DFT results

Calculations on F-43m 3C-SiC with Sn impurities filling 3.7% of the Si sites (N_Sn = 1.8×10²¹ cm⁻³) (periodic array of neutral dopants, at the undoped r2SCAN lattice, no spin-orbit coupling) with TASK on r2SCAN geometries (remark: the same calculation in HSE06 missed its lab check) yield a computed change in the band gap on doping (between the host-like band edges) of -0.043 eV.
With r2SCAN on r2SCAN+rVV10 geometries, we obtain for Mo-site-doped 2H-MoSe2 (P63/mmc) with an atomic ratio Re/(Mo + Re) of 3.12% (5.0×10²⁰ cm⁻³) (bulk layered crystal, periodic array of neutral dopants, at the undoped r2SCAN+rVV10 lattice, no spin-orbit coupling) (remark: the same calculation in HSE06 missed its lab check) a computed change in the band gap on doping (between the host-like band edges) of -0.021 eV.
With DFT (r2SCAN), we obtain for P-substituted SiGe (F-43m, Si-site dopant fraction 6.25%, dopant concentration 1.5×10²¹ cm⁻³) (ordered alloy, periodic array of neutral dopants, at the undoped r2SCAN lattice, no spin-orbit coupling) (remark: the same calculation in HSE06 missed its lab check) a computed change in the band gap on doping (between the host-like band edges) of 0.006 eV.
With HSE06 on r2SCAN geometries, we obtain for F-43m 3C-SiC with As impurities filling 3.12% of the C sites (N_As = 1.5×10²¹ cm⁻³) (periodic array of neutral dopants, at the undoped r2SCAN lattice, no spin-orbit coupling) (remark: this method missed its lab check) a computed change in the band gap on doping (between the host-like band edges) of -0.206 eV.
With LAK on r2SCAN+rVV10 geometries, we obtain for Se-site-doped 2H-MoSe2 (P63/mmc) with an atomic ratio Cl/(Se + Cl) of 2.08% (6.7×10²⁰ cm⁻³) (bulk layered crystal, periodic array of neutral dopants, at the undoped r2SCAN+rVV10 lattice, no spin-orbit coupling) (remark: the same calculation in HSE06 missed its lab check) a computed change in the band gap on doping (between the host-like band edges) of -0.027 eV.
With LAK on r2SCAN+rVV10 geometries, we obtain for W-site-doped 2H-WS2 (P63/mmc) with an atomic ratio Ta/(W + Ta) of 2% (3.7×10²⁰ cm⁻³) (bulk layered crystal, periodic array of neutral dopants, at the undoped r2SCAN+rVV10 lattice, no spin-orbit coupling) (remark: the same calculation in HSE06 missed its lab check) a computed change in the band gap on doping (between the host-like band edges) of -0.030 eV.
Calculations on Zr-doped ZnO (P63mc, 2.78% of Zn sites substituted, 1.2×10²¹ cm⁻³) (periodic array of neutral dopants, at the undoped r2SCAN lattice, no spin-orbit coupling) with DFT (r2SCAN) (remark: the same calculation in HSE06 missed its lab check) yield a computed change in the band gap on doping (between the host-like band edges) of -0.039 eV.
With TASK on r2SCAN geometries, we obtain for SnO2:Sb (P42/mnm, 4.17% of the Sn sublattice, [Sb] = 1.1×10²¹ cm⁻³) (periodic array of neutral dopants, at the undoped r2SCAN lattice, no spin-orbit coupling) (remark: the same calculation in HSE06 missed its lab check) a computed change in the band gap on doping (between the host-like band edges) of -0.170 eV.
With TASK on r2SCAN geometries, we obtain for Ge-doped InAs (F-43m, 5.6×10²⁰ cm⁻³, 3.12% of As sites substituted) (periodic array of neutral dopants, at the undoped r2SCAN+rVV10 lattice, no spin-orbit coupling) (remark: the same calculation in HSE06 missed its lab check) a computed change in the band gap on doping (between the host-like band edges) of -0.040 eV.
Calculations on P-4m2 Si3Ge doped with 1.5×10²¹ cm⁻³ Sn (12.5% of the Ge sites) (ordered alloy, periodic array of neutral dopants, at the undoped r2SCAN lattice, no spin-orbit coupling) with HSE06 on r2SCAN geometries (remark: this method missed its lab check) yield a computed change in the band gap on doping (between the host-like band edges) of -0.075 eV.
With DFT (r2SCAN), we obtain for germanium (space group Fd-3m) with a substitutional indium concentration of 1.4×10²¹ atoms/cm³ (3.12 at.%) (periodic array of neutral dopants, at the undoped r2SCAN lattice, no spin-orbit coupling, conduction band edge taken at L) (remark: the same calculation in HSE06 missed its lab check; the band edge that is followed isn't the host's outermost in this method) a computed change in the band gap on doping (between the host-like band edges) of -0.098 eV.
Calculations on Sb-doped SiGe (F-43m, 3.7×10²⁰ cm⁻³, 1.56% of Ge sites substituted) (ordered alloy, periodic array of neutral dopants, at the undoped r2SCAN lattice, no spin-orbit coupling) with DFT (r2SCAN) (remark: the same calculation in HSE06 missed its lab check) yield a computed change in the band gap on doping (between the host-like band edges) of -0.011 eV.
Calculations on InGaZnO4 (R3m) with H on 2.78% of the O sites (1.4×10²¹ cm⁻³) (crystal with Ga and Zn in separate layers, periodic array of neutral dopants, site beside 1 Ga and 3 Zn, at the undoped r2SCAN lattice, site symmetry m, no spin-orbit coupling) with HSE06 on r2SCAN geometries (remark: this method missed its lab check) yield a computed change in the band gap on doping (between the host-like band edges) of 0.146 eV.
With LAK on r2SCAN geometries, we obtain for heavily doped Si (Fd-3m) with B substituting for 0.463% of the host atoms (2.3×10²⁰ cm⁻³) (periodic array of neutral dopants, at the undoped r2SCAN lattice, no spin-orbit coupling) (remark: the same calculation in HSE06 missed its lab check) a computed change in the band gap on doping (between the host-like band edges) of -0.010 eV.